Q: What does HSE give for the H interstitial at the SiO$_{2}$/Si$_{0.5}$Ge$_{0.5}$(001) interface (Si$_{0.5}$Ge$_{0.5}$ strained to Si) (0.6 Å into the amorphous SiO2 from interface 1, bonded to 2 Si at charge +1, bonded to 1 Si at charge -1) (remark: one site in one model; its rebonding leaves an atom further out short of a bond; this method missed its lab check)?
A: The U_eff (q = 0) is -0.18 eV.

Q: What does LAK on r2SCAN geometries give for a Ga atom (bonded to 4 O; 3.90 Å from the defect) at an O vacancy holding two H (charge +2; as one H on metal and a hydroxyl; the missing O was bonded to 1 In, 1 Ga and 2 Zn; nearest metals Ga at 1.9 Å, Zn at 2.0 Å, In at 2.6 Å, Ga at 3.3 Å and Zn at 3.5 Å) in amorphous multicomponent oxide with In, Ga and Zn cations in a mole ratio of 1:1:4 (remark: such values missed their lab check; a learned potential made the glass; the structure isn't a minimum in HSE06)?
A: The ⁷¹Ga quadrupolar coupling constant C_Q is -14.8 MHz.

Q: What does ωB97M-V//ωB97X-D3(BJ) give for gaseous Nb(iPr)F4 (name: tetrafluoro(isopropyl)niobium)?
A: The C 2p character of the orbital vacated on vertical ionization is 50 %, the Nb 4d character of the orbital vacated on vertical ionization is 22 %, the H 1s character of the orbital vacated on vertical ionization is 15 %, the F 2p character of the orbital vacated on vertical ionization is 6 % and the rms radius of the orbital vacated by ionization without geometry relaxation is 1.8 Å.

Task: estimate the RPBE result for boundary diffusion of C in hcp Ru along the (10$\bar{1}$1)[1$\bar{2}$10] symmetric tilt boundary (remark: the same calculation in r2SCAN missed its lab check).
Answer: ΔE for moving the solute from its most stable bulk Ru site to the segregation site (negative = downhill) -0.38 eV